Simulation summary

Calculations on a neutral Cd vacancy (V_{Cd}) in orthorhombic As2 Cd1 in Pna21 (24-atom cell, Cd-rich) with HSE06 (remark: doubtful: it includes the strain energy of another functional's geometry) yield a formation energy E_f of 2.86 eV.